DFT results

1. α-cristobalite SiO2(101) surface with 4.9 single silanol groups per nm², band of the O-H stretch of hydrogen-bonded OH bonded to Si (one mode per cell) at the reacting site before the step Zn-O-H* + Hf(NMe2)4 → Zn-O-Hf(NMe2)3* + HNMe2 (earlier: ZnMe2 binds at O-H and loses Me as CH4, then H2O replaces the grafted group's Me with OH, releasing CH4), A_cell = 1.6 nm²: rev-vdW-DF2 (remark: such values missed their lab check in r2SCAN+rVV10) harmonic wavenumber 2907 cm-1